r²SCAN gives Rh2Si (Pnma) (structure type Co2Si, b < a < c, shear plane (010), shear direction [001], all other σij = 0) a length of the most stretched Rh–Rh bond at 14% shear strain of 3.072 Å, a length of the most stretched Rh–Rh bond at 17.5% shear strain of 3.171 Å, a length of the most stretched Rh–Rh bond at 21% shear strain of 3.280 Å, a length of the most stretched Rh–Rh bond at 24.5% shear strain of 3.380 Å, a length of the most stretched Rh–Rh bond at 28% shear strain of 3.472 Å and a length of the most stretched Rh–Rh bond at 31.5% shear strain of 3.544 Å.